Calculated properties

With r2SCAN+rVV10, we obtain for a single Mo adatom on one layer of pseudomorphic Nb on Ta(110) (remark: this method missed its lab check on metal adatoms; the added element's arrangement is assumed) an atomic adsorption energy with respect to the isolated atom (negative means binding) of -4.307 eV.
With PBEsol, we obtain for a cluster of 2 Au atoms on the clean (100) surface of distorted cubic TaN (energetically preferred flat adsorption geometry) (remark: a soft, vacancy-free slab, unlike the real crystal) a minimum Au-Au interatomic distance in the cluster of 2.79 Å, a shortest adsorbate–Ta(surface) distance of 2.82 Å, a net Bader charge of the cluster of -0.99 e, a net Hirshfeld spin moment of the cluster of 0.0 μB and an adhesion energy from a single-point free-cluster reference at the supported geometry (positive if bound) of 4.24 eV.